{"formula": "ZrZn2Ga", "sg": "P4/mmm", "xc": "r2SCAN meta-GGA", "ΔHf [eV per atom]": -0.47}
{"formula": "TiNiP", "sg": "Pnma", "case": "interstitial H", "xc": "r2SCAN meta-GGA", "H binding energy (one added atom) [eV]": -0.66, "volume occupied by a single inserted H atom [Å3]": 1.3, "net cell magnetic moment change ΔM for one added H atom [Bohr magnetons]": 0.00}
{"formula": "ZrTi₃N", "sg": "Pm-3m", "case": "neutral N vacancy, μ_N at the N-rich limit", "xc": "r2SCAN meta-GGA", "E_form [eV]": 3.94}
{"formula": "ScSbS3", "sg": "P21/m", "xc": "an optimally tuned hybrid with spin-orbit coupling", "calculated Eg [eV]": 1.53}
{"formula": "Zn₂OTe", "sg": "I-42d", "xc": "r2SCAN meta-GGA", "ΔHf [eV per atom]": -0.91}
{"formula": "Ca₂TaMoO₆", "sg": "P2₁/m", "xc": "HSE06 hybrid DFT", "ΔHf [eV per atom]": -2.79}
{"formula": "CrI₂Cl", "sg": "C2/m", "xc": "r²SCAN+rVV10", "shear modulus μ [GPa]": 10, "elastic modulus (E) [GPa]": 24}
{"formula": "distrontium iridium tetroxide", "sg": "I4/mmm", "xc": "r2SCAN meta-GGA", "shear modulus μ [GPa]": 68, "elastic modulus (E) [GPa]": 177}
{"formula": "DyHf4O2N4", "sg": "Cmcm", "xc": "r2SCAN meta-GGA", "V/N [A^3/atom]": 12.2}
{"formula": "Y₂Cd₃Si", "sg": "Pmc2₁", "xc": "r2SCAN meta-GGA", "incompressibility [GPa]": 70}
{"formula": "AgPb₁₆Zr₁₂Ti₃O₄₈", "sg": "P1", "case": "(101) face", "xc": "r2SCAN meta-GGA", "surface energy [J/m²]": 0.83}
{"formula": "Ba₂CaO₃", "sg": "P-3m1", "case": "(10-12) face", "xc": "r²SCAN+rVV10", "electron affinity χ from a semilocal functional [eV]": 0.99, "E_vac − E_VBM (semilocal DFT) [eV]": 3.63}
{"formula": "Hg4ZnTeS4", "sg": "I-4m2", "xc": "r²SCAN+rVV10", "net magnetization [μ_B/atom]": 0.00}
{"formula": "Zn₂V₃O₈", "sg": "P31c", "xc": "r²SCAN+U", "remark": "the magnetic order is undecided", "net magnetization [μ_B/atom]": 0.23}
{"formula": "NH₄NO₃", "sg": "P-42₁m", "xc": "r²SCAN+rVV10", "ρ_calc [g/cc]": 1.82, "ΔE vs. competing phases [meV atom⁻¹]": 211, "cohesive energy Ec [eV per atom]": 3.60, "lab value": "density 1.666 g/cm³ (tetragonal, stable 84 to 125 C); NH4NO3 (solid, Pmmn): cohesive energy 3.3731 eV per atom (298 K)"}
{"formula": "NdGaSi", "sg": "I4₁md", "case": "(112) face", "xc": "r²SCAN+rVV10", "surface energy [J/m²]": 1.18}
{"formula": "LaCr4N4", "sg": "I4/m", "xc": "r²SCAN+rVV10", "ΔHf [eV per atom]": -0.91}
{"formula": "Hf₂NiGa₃", "sg": "Cm", "case": "(010) face, spin polarization neglected", "xc": "r2SCAN meta-GGA", "WF [eV]": 4.46}
{"formula": "AgCuHgGeTe4", "sg": "I-4", "case": "interstitial Na", "xc": "the study of a defect (r²SCAN, against HSE06's band edges)", "ΔHf of the defect at EF = E_VBM + Eg/2 in its most favorable growth limit [eV]": 0.71, "ΔEf of the interstitial (EF at mid-gap, μ of the pure element) [eV]": -1.14}
{"formula": "Rb₈Li₈Mg₇FeO₁₆", "sg": "Cm", "xc": "r2SCAN meta-GGA", "remark": "the magnetic order is undecided", "net magnetization [μ_B/atom]": 0.10}
{"formula": "InSbTe₃", "sg": "R-3m", "xc": "r²SCAN+rVV10", "incompressibility [GPa]": 30}
{"formula": "C₆Te₂F₁₂", "sg": "P2₁/c", "xc": "r2SCAN meta-GGA", "ρ_calc [g/cc]": 3.08, "ΔE vs. competing phases [meV atom⁻¹]": 318, "cohesive energy Ec [eV per atom]": 4.34}
{"formula": "cubic Laves phase YbNi₂", "xc": "r2SCAN meta-GGA", "incompressibility [GPa]": 119}
{"formula": "Ba2NiWO6", "sg": "Fm-3m", "case": "(110) surface", "xc": "r²SCAN+U+rVV10", "surface energy [J/m²]": 1.31}
{"formula": "TiTa₃B₄", "sg": "Pmm2", "case": "(001) face", "xc": "the study of adsorption in BEEF-vdW (on RPBE's structures)", "σ_BEEF-vdW(ΔE_ads(O)) [eV]": 0.21}
{"formula": "BaSr₇Al₁₂O₂₄Se₂", "sg": "R3m", "case": "(01-12) face", "xc": "r2SCAN meta-GGA", "remark": "may be polar", "surface energy [J/m²]": 1.22}
{"formula": "ThAu2In", "sg": "Fm-3m", "xc": "r²SCAN+rVV10", "ρ_calc [g/cc]": 13.70, "ΔE vs. competing phases [meV atom⁻¹]": -53, "cohesive energy Ec [eV per atom]": 4.85, "N(EF) [per eV per atom]": 0.47}
{"formula": "Ca₁₆CoSi₇O₃₂", "sg": "P1", "case": "(111) face", "xc": "r2SCAN meta-GGA", "surface energy [J/m²]": 0.95}
{"formula": "BaCu₂Zn₃", "sg": "Cmcm", "xc": "r²SCAN+rVV10", "net magnetization [μ_B/atom]": 0.00}
{"formula": "PdPtBi₂", "sg": "P-3m1", "xc": "r²SCAN+rVV10", "shear modulus μ [GPa]": 29, "elastic modulus (E) [GPa]": 81}
{"formula": "AgC3O5N5", "sg": "P21/c", "case": "(10-2) surface", "xc": "r2SCAN meta-GGA", "surface energy [J/m²]": 0.14}
{"formula": "Cs2SiS3", "sg": "C2/m", "case": "gap: HSE06, wavelength: 589, thickness: 500", "xc": "r²SCAN with independent particles and HSE06's gap, at long wavelengths", "zero-frequency IPA refractive index n(0)": 1.88, "IPA birefringence Δn(0) in the static limit": 0.086}